Computed values

crystal  symmetry  method  remark  result
LiMn2O10P2  P1  r2SCAN+U  -  volume 10.6 Å^3/atom
Ag3PdY4  P4/mmm  r2SCAN meta-GGA  -  interband contribution to ε2 at 0.5 eV 62; interband contribution to ε2 at 0.75 eV 37; interband contribution to ε2 at 1 eV 19; interband contribution to ε2 at 1.25 eV 10; interband contribution to ε2 at 1.5 eV 6.2; interband contribution to ε2 at 2 eV 5.5
Hg-1212  P4/mmm  r2SCAN shifted to the HSE06 gap  -  static index of refraction (electronic only) 2.35; high-frequency dielectric constant 5.51; n at 589 nm 2.90; static electronic birefringence 0.274; birefringence (λ = 589 nm) 0.895; direct absorption edge (α = 1 μm⁻¹) 2.40 eV
HgIrAc2  R-3m  r2SCAN meta-GGA  -  ħω_p 3.64 eV; rms Fermi velocity ⟨v_F²⟩^(1/2) 4.56 ×10⁵ m/s; product of electrical resistivity ρ and carrier mean free path λ 18.2 ×10⁻¹⁶ Ω m²; smallest intraband plasma frequency 3.60 eV; largest intraband plasma frequency 3.71 eV; figure of merit ρλ along the optimal transport axis 17.5 ×10⁻¹⁶ Ω m²
PtMgSi  Pnma  r2SCAN meta-GGA  metallic, and in good metals electrons carry most of the heat  K/μ 3.57; longitudinal acoustic velocity 4.58 km/s; shear sound velocity 2.07 km/s; average speed of sound 2.33 km/s; characteristic Debye temperature Θ 275 K; minimal lattice thermal conductivity (k_min) 0.76 W m⁻¹ K⁻¹
PtIrCa4  C2/c  r2SCAN meta-GGA  -  Ir 5d orbital occupancy per atom 8.8; centroid of the occupied Ir 5d PDOS (EF = 0) -1.91 eV; Pt 5d orbital occupancy per atom 9.6; centroid of the occupied Pt 5d PDOS (EF = 0) -2.88 eV
MgIn3Ga  P-1  r2SCAN meta-GGA  -  reflectivity for light of wavelength 450 nm 86 %; reflectivity for light of wavelength 550 nm 85 %; reflectivity for light of wavelength 633 nm 85 %; reflectivity for light of wavelength 650 nm 85 %
Na2HF4  P2/m  r2SCAN meta-GGA  -  μ0M 0.13 T
Pd4Sr3Si4  Immm  r2SCAN meta-GGA  metallic, and in good metals electrons carry most of the heat  K/μ 2.24; longitudinal acoustic velocity 4.88 km/s; shear sound velocity 2.58 km/s; average speed of sound 2.89 km/s; characteristic Debye temperature Θ 312 K; minimal lattice thermal conductivity (k_min) 0.74 W m⁻¹ K⁻¹
CrZnMg30O32  P4/mmm  r2SCAN+U  -  conduction-band effective mass parallel to the ab plane 23 m0
ordered Ba0.5Sr0.5RhSi  P4mm  r2SCAN+rVV10  -  modulus of the strontium nuclear quadrupole coupling e²Qq/h 31.2 MHz; max. NQR freq. (Sr) 5.20 MHz; electric field gradient (EFG) Vzz at rhodium nuclei 1.55 ×10²¹ V/m²; Rh-site field-gradient asymmetry parameter 0.00
WNiRa2O6  Fm-3m  r2SCAN+U  -  AFM ordering temperature (TN) 28 K; T_ord (mean field) 38 K; Weiss temperature -40 K; magnon energy bandwidth 10 meV
PdAu2Te6  P-31m  r2SCAN+rVV10  -  average Bader charge of Pd -0.15 e; average Bader charge of Au -0.29 e; average Bader charge of Te 0.12 e
ZnAu2Ba6  Fmmm  r2SCAN+rVV10  -  electronic DOS at the Fermi energy 0.93 per eV per atom
GaAg2BaSe4  I222  r2SCAN+rVV10  -  CIE L* 51; CIELAB a* 2; color parameter b* -11; CIE 1976 a,b chroma 11
C24H34O2S2  P-1  r2SCAN+rVV10  -  modulus of the sulfur nuclear quadrupole coupling e²Qq/h 26.6 MHz; max. NQR freq. (S) 13.9 MHz